a Si dangling bond (backed by three N) near the interface of SiO2 on Si3N4 (2.0 Å into the amorphous Si3N4 from interface 1, total charge 0, reaction: Si-H → bare Si + H on a nearby anion) was studied in DFT-HSE06 (remark: one path at one site in one model; not checked against measurements), where its activation energy of the forward reaction equals 3.36 eV.